Task: estimate the r2SCAN result for orthorhombic Ba4GaTaO8 (#65).
Answer: 11 component of the elastic stiffness tensor in Voigt notation 192 GPa, 12 component of the elastic stiffness tensor in Voigt notation 79.7 GPa, 13 component of the elastic stiffness tensor in Voigt notation 38.6 GPa, 22 component of the elastic stiffness tensor in Voigt notation 188 GPa, 23 component of the elastic stiffness tensor in Voigt notation 76.8 GPa and 33 component of the elastic stiffness tensor in Voigt notation 193 GPa

Q: What does r2SCAN give for tetragonal Ge3Si (#115)?
A: The B/G is 1.31, the longitudinal wave speed c_L is 5.83 km s⁻¹, the transverse sound velocity is 3.58 km s⁻¹, the Debye sound velocity v_D is 3.96 km s⁻¹, the Debye temperature (Θ_D) is 420 K and the glass limit of κ_lat is 0.92 W m⁻¹ K⁻¹.